## SnSe, sheet, +1% biaxial strain in its plane
GGA-PBE results
calculated Eg: 1.1 eV

## LiSbSe₂, 2D sheet, in-plane strain: +1%, biaxial
GGA-PBEsol results
average nearest-neighbor distance ⟨dNN⟩: 2.644 Å
vertical distance between the top and bottom atoms: 8.628 Å
shortest Se–neighbor distance in the first coordination shell: 2.505 Å
maximum distance from Se to its first-shell neighbors: 2.935 Å

## fluorite-type PtSn₂ (Fm3̄m, No. 225)
SCAN results
average DOS within approximately ±0.2 eV of the Fermi level: 0.289 states/eV per atom
mean Fermi velocity ⟨vF⟩: 9.276 10⁵ m/s

## VWN2 (Pmn21), +4.5% biaxial strain in the (001) plane, other dimensions held
rev-vdW-DF2 results
average DOS within approximately ±0.2 eV of the Fermi level: 0.756 states/eV per atom

## Sn₅MgO₆ (P4mm, No. 99), -0.8% equibiaxial strain in (001)
r2SCAN+D3(BJ) results
average volume per atom: 17 Å^3/atom

## ordered Hf₀.₂₅Zr₀.₂₅Ti₀.₅N (Pmmm, No. 47), +0.8% equibiaxial strain in (010)
r2SCAN meta-GGA results
wavenumber of the lowest-lying optical phonon at the Brillouin zone centre (negative if imaginary): 86.27 cm-1

## NiPS3 (C2/m)
r2SCAN+rVV10 results
remark: doubtful
CBM effective mass: 1.76 m_e

## PbNb2O6 (R3)
GGA-PBEsol results
calculated Eg: 2.7 eV